1. LaCsTe2 (11-20) surface (No. 166), slab thickness = 9.4 Å: HSE06 hybrid DFT computed energy band gap 2.40 eV
2. zircon-type VLuO4 (100) surface (No. 141), slab thickness = 7.0 Å: HSE06 hybrid DFT electron affinity χ 3.69 eV
3. AuZr3 (110) surface (No. 123), slab thickness = 6.8 Å: HISS+SOC (remark: doubtful: it includes the strain energy of another functional's geometry) specific surface energy 1.69 J/m2
4. Sr4Pd6Zn2Al7Ga (I-42m): PET-OMat-S (machine-learned potential) volume 20.7 Å^3/atom
5. PdNi7GeSi7 (Pm), neutral Si vacancy (site 3 of 7), 32-atom cell: HSE06 hybrid DFT electronic DOS in a window of about ±0.4 eV centered on the Fermi energy 0.221 states/eV per atom
6. Al4Pt2Ir (No. 12): HISS computed energy band gap 0.00 eV
7. Ag5AuY6 (No. 10), substitutional Hg on the Au site, 1 out of 4: r2SCAN meta-GGA electronic DOS in a window of about ±0.4 eV centered on the Fermi energy 0.652 states/eV per atom
8. Ag8Pd (No. 139), neutral vacancy on the Ag sublattice (next to 11 Ag and 1 Pd), 27-atom supercell, Pd-rich conditions: r2SCAN meta-GGA E_f 0.90 eV
9. MoNbSi (No. 62): HSE06 hybrid DFT electronic DOS in a window of about ±0.4 eV centered on the Fermi energy 0.550 states/eV per atom
10. Ti2AlC (R3m), (11-20) surface, 7.6 Å film: DFT-LDA (remark: doubtful: it includes the strain energy of another functional's geometry) specific surface energy 2.71 J/m2
11. ordered AlP0.5As0.5 (11-20) surface (No. 187), slab thickness = 9.1 Å: MVS ionization potential 5.72 eV
12. In2Au6Pd (No. 12): DFT-LDA (remark: doubtful: it includes the strain energy of another functional's geometry) formation energy -0.17 eV per atom
13. Mg3BN3 (P63/mmc), Se substituting for B, 1 in 8: DFT (PBEsol) net spin magnetization integrated over the cell 1 Bohr magnetons, maximum site-projected spin moment 0.171 Bohr magnetons
14. IrIn8O8 (I4/mmm), neutral Ir-on-In antisite (site 1 of 2), 34-atom cell: HSE06 hybrid DFT net spin magnetization integrated over the cell 0.000 Bohr magnetons, maximum site-projected spin moment 0.000 Bohr magnetons
15. CuSr2Ge2 (010) surface (No. 12), slab thickness = 8.7 Å: vdW-DF3-opt2 electronic DOS in a window of about ±0.2 eV centered on the Fermi energy 0.609 states/eV per atom
16. ordered In0.125Ga0.875As (No. 6): HSE06 hybrid DFT computed widest band gap in the vicinity of the Fermi level 1.095 eV, computed ε(lowest unoccupied) − ε(highest occupied) 1.095 eV
17. RuThSi3 (No. 107), neutral interstitial H atom, 25-atom supercell: HSE06 hybrid DFT electronic DOS in a window of about ±0.4 eV centered on the Fermi energy 0.277 states/eV per atom
18. Ni4Pt5Fe4 (No. 87): r2SCAN meta-GGA computed energy band gap 0.00 eV
19. YScAl2N4 (R3m), (11-20) surface, 6.2 Å film: HSE06 hybrid DFT specific surface energy 2.03 J/m2
20. ScYO2 (No. 166), substitutional vanadium on the Sc site, 1 out of 7: TM (remark: doubtful: it includes the strain energy of another functional's geometry) energy of substitution 2.37 eV
21. ZnReF6 (R-3), (11-20) surface, 7.8 Å film: HISS computed energy band gap 4.18 eV
22. Cd2AlGa6Pd6 (No. 148): MACE-MPA-0 (machine-learned potential) transverse sound velocity v_t of the polycrystalline aggregate 1.834 km s⁻¹, Θ_D (elastic) 236.0 K
23. ScLiI4 (No. 12): HSE06+D3 volume 35.2 Å^3/atom
24. AuAsTe, (010) film, about 8 Å thick (on the ordered crystal's own axes), with Sb for the outermost As: HSE03 computed energy band gap 0.00 eV